First-principles data

## 4H-CSi (No. 186), interstitial tantalum ($\mathrm{Ta_{i}}$), energetically preferred configuration in each charge state
DFT-HSE06 results
remark: not checked against measurements
change in formation energy at a hydrostatic volume change of -1.5% (charge +3, Fermi level at the valence band top): 396 meV
change in formation energy at a hydrostatic volume change of +1.5% (charge +3, Fermi level at the valence band top): -382 meV
change in formation energy at -2% biaxial strain in the (001) plane (charge +3, Fermi level at the valence band top): 1018 meV
change in formation energy at +2% biaxial strain in the (001) plane (charge +3, Fermi level at the valence band top): -501 meV
change in formation energy at -1% strain under uniaxial stress along [100] in the most favourable orientation (charge +3, Fermi level at the valence band top): 348 meV
change in formation energy at +1% strain under uniaxial stress along [100] in the most favourable orientation (charge +3, Fermi level at the valence band top): -68 meV